{"formula": "Nb3W2Mo", "sg": "P4mm", "case": "neutral W vacancy (14-fold site), 24-atom cell, from the pure elements", "xc": "PBEsol", "E_form [eV]": 3.92}
{"formula": "AgBaMg", "sg": "Pnma", "xc": "r²SCAN", "lattice parameter a [angstrom]": 8.125, "length of lattice vector b [angstrom]": 4.901, "unit-cell parameter c [angstrom]": 9.279}
{"formula": "anti-rutile dititanium nitride", "case": "cadmium dopant on a titanium site, site fraction 1/16", "xc": "PBEsol", "D(E) averaged from about 0.4 eV below to about 0.4 eV above EF [states/eV per atom]": 0.565}
{"formula": "K₄Sb₂Zn(101̄0) slab", "sg": "R3̄m", "case": "8.6 Å slab", "xc": "PBEsol", "ionization potential (IP) [eV]": 2.39}
{"formula": "HfZrO₄ (hafnium zirconate)", "sg": "Pc", "case": "(010) slab, 5.0 Å slab", "xc": "PBE0@PBE", "electron affinity (EA) [eV]": 2.84}
{"formula": "Al₃Ir(010) slab", "sg": "Cmcm", "case": "9.5 Å slab", "xc": "v2-sregTM", "work function [eV]": 4.51}
{"formula": "Al₂LaMgPt₂(101̄0) slab", "sg": "P3̄m1", "case": "11.4 Å slab", "xc": "r²SCAN", "nearest-neighbor distance averaged over all atoms [angstrom]": 2.636, "film thickness (nucleus to nucleus) [angstrom]": 10.10, "shortest interatomic distance [angstrom]": 2.369}
{"formula": "Au₂GaSr", "sg": "P6₃/mmc", "case": "platinum dopant on a gold site, site fraction 1/16", "xc": "r²SCAN", "D(E) averaged from about 0.4 eV below to about 0.4 eV above EF [states/eV per atom]": 0.428}
{"formula": "Cu₃MoSe₄", "sg": "P4̄3m", "case": "neutral selenium-on-molybdenum antisite, 32 atoms/cell", "xc": "r²SCAN", "D(E) averaged from about 0.4 eV below to about 0.4 eV above EF [states/eV per atom]": 0.627}
{"formula": "Ag₄AlGaY₆", "sg": "C2/m", "xc": "optB88-vdW", "remark": "doubtful: it includes the strain energy of another functional's geometry", "formation energy per atom [eV atom⁻¹]": -0.44}
{"formula": "ZrGeO₄ (zirconium orthogermanate)", "sg": "I4₁/a", "case": "nickel dopant on a zirconium site, site fraction 1/4", "xc": "r²SCAN", "energy of substitution [eV]": 11.81}
{"formula": "Al₄Cu₅(110) slab", "sg": "I4/mmm", "case": "16.7 Å slab", "xc": "HISS", "remark": "doubtful: it includes the strain energy of another functional's geometry", "surface energy σ [J/m²]": 1.49}
{"formula": "Co2As2O7", "sg": "P1", "case": "neutral As vacancy (site 1 of 2), 33-atom cell, from the pure elements", "xc": "r²SCAN", "remark": "not the ground state; doubtful: it includes the strain energy of another functional's geometry", "E_form [eV]": 6.33}
{"formula": "CuMnPt₃(001) slab", "sg": "Cmcm", "case": "7.7 Å slab", "xc": "HSE06", "remark": "not the ground state", "D(E) averaged from about 0.2 eV below to about 0.2 eV above EF [states/eV per atom]": 0.362, "DOS spin polarization near EF [%]": -4.14, "maximum local spin moment [μB]": 4.531}
{"formula": "AuBa₂F₂Te₂", "sg": "P4̄m2", "xc": "r²SCAN", "lattice parameter a [angstrom]": 4.629, "unit-cell parameter c [angstrom]": 8.732}
{"formula": "CoGeSc₂Si(010) slab", "sg": "C2/m", "case": "7.9 Å slab", "xc": "PET-OMat-S (machine-learned potential)", "surface energy σ [J/m²]": 1.73}
{"formula": "CeGa₂", "sg": "P6/mmm", "expt.": "a = 4.312, c = 4.316 Å (AlB2 type (C32))", "xc": "PBEsol", "lattice parameter a [angstrom]": 4.222, "unit-cell parameter c [angstrom]": 4.121, "ρ_calc [g/cm3]": 7.297, "nearest-neighbor distance averaged over all atoms [angstrom]": 2.689, "shortest interatomic distance [angstrom]": 2.438}
{"formula": "Co₂Pt", "sg": "C2/m", "xc": "PET-OMat-S (machine-learned potential)", "cell volume per atom [Å³/atom]": 12.6}
{"formula": "AgZr₄(110) slab", "sg": "I4/m", "case": "5.0 Å slab", "xc": "LDA", "remark": "doubtful: it includes the strain energy of another functional's geometry", "surface energy σ [J/m²]": 2.30}
{"formula": "CrFeO₆Sr₄", "sg": "C2/m", "xc": "PBEsol", "remark": "not the ground state; doubtful: the cell and its end members may not have kept one structure", "energy of mixing ΔE_mix (reference states: Sr₂FeO₃ and Sr₂CrO₃, both in space group Immm) [meV per atom]": 21.23}
{"formula": "AsAuLa(112̄0) slab", "sg": "P6₃/mmc", "case": "4.4 Å slab", "xc": "r²SCAN", "work function [eV]": 3.99}
{"formula": "CoPd₃(112̄0) slab", "sg": "R3̄m", "case": "6.7 Å slab", "xc": "GAM", "D(E) averaged from about 0.2 eV below to about 0.2 eV above EF [states/eV per atom]": 1.189, "DOS spin polarization near EF [%]": -68.36, "maximum local spin moment [μB]": 2.189}
{"formula": "Al₆Co₂Ni₃Rh", "sg": "P4mm", "case": "iron dopant on a rhodium site, site fraction 1/4", "xc": "PBEsol", "lattice parameter a [angstrom]": 2.865, "unit-cell parameter c [angstrom]": 17.19, "mean dopant–neighbour distance over the 14 closest atoms [angstrom]": 2.665, "relative change in volume per atom [%]": -0.622}
{"formula": "GeO₈SnZn₄", "sg": "C2/m", "case": "neutral vacant zinc site (6-fold site), 28 atoms/cell", "xc": "r²SCAN+D3(BJ)-ATM", "theoretical largest eigenvalue gap in the neighborhood of the Fermi level [eV]": 1.419, "theoretical HOMO-LUMO energy gap ΔEHL [eV]": 0.000}